Computed values

Q: What does r²SCAN give for K4HfCO6 (Imm2)?
A: The enthalpy of formation is -2.2 eV atom⁻¹.

Task: estimate the GGA-PBEsol result for La3 O9 Sc2 Ti1 (Cmmm).
Answer: enthalpy of formation -3.4 eV atom⁻¹

Task: estimate the GGA-PBE result for Hf1 Mg1 O6 Sc2 (Imm2) (remark: doubtful: it includes the strain energy of another functional's geometry).
Answer: enthalpy of formation -3.2 eV atom⁻¹

Task: estimate the GGA-PBE result for Co3 Ge2 Si1 Ti3 (P-62m) (remark: doubtful: it includes the strain energy of another functional's geometry).
Answer: enthalpy of formation -0.6 eV atom⁻¹